First-principles data

LuAlF$_6$ (space group R$\bar{3}$, no. 148)
functional: r2SCAN with spin-orbit coupling
VB-edge spin splitting Δ$_v$ from r2SCAN: 0.000 meV
Rashba spin-orbit coupling strength at the top of the valence band in r2SCAN: 0.00 eV Å
spin splitting at the bottom of the conduction band with the r2SCAN meta-GGA: 0.000 meV
r²SCAN conduction-band-edge Rashba constant: 0.00 eV Å
r2SCAN VBM valley splitting: 0.000 meV

PbB$_2$O$_3$F$_2$ (space group P31m, no. 157)
functional: DFT (r2SCAN)
bulk modulus B$_0$: 75 GPa